First-principles data

Q: What does r2SCAN on HSE06 geometries give for the fluorine-aluminum pair (F_i–Al_Ga) in wurtzite gallium(III) nitride (P63mc) (charge 0, spin 1/2, about Cs symmetry, nucleus: N with 4 Ga at 1.92 to 1.96 Å, 2.79 Å from the atom with the most spin, mean of 2 alike) (remark: this charge is never the stable one; in a test radical the isotropic part was over 25% off the all-electron value)?
A: The ¹⁴N isotropic hyperfine coupling constant is 2.32 MHz and the ¹⁴N dipolar HFCC A_dip (A∥ = A_iso + 2A_dip) is 1.24 MHz.

Q: What does HSE06 give for an isolated Cl adatom on 2% biaxially compressed free-standing monolayer 2H-WSe2 (remark: such sites, shapes and spins missed their lab check)?
A: The net magnetic moment from spin at q = +1 is 0.0 μ_B, the d(Cl–Se) to the nearest neighbour at q = +1 is 2.17 Å, the vertical height of Cl above the outermost atomic layer of the monolayer, charge state +1 is 1.99 Å, the Bader charge of the Cl atom in charge state +1 is -0.27 e, the net magnetic moment from spin at q = 0 is 1 μ_B and the d(Cl–Se) to the nearest neighbour at q = 0 is 2.58 Å.